DD-PBE0 on HSE06 geometries gives Os on Si's site in 4H-SiC (P63mc) (4H polytype, charge +2, spin 1, on the quasi-cubic site of Si, about C3v symmetry, nucleus: Si with 4 C at 1.86 to 1.94 Å, 3.11 Å from the atom with the most spin, mean of 3 alike) a ∫(ρ↑ − ρ↓) dV over the atom's Voronoi cell of 0.027 electrons.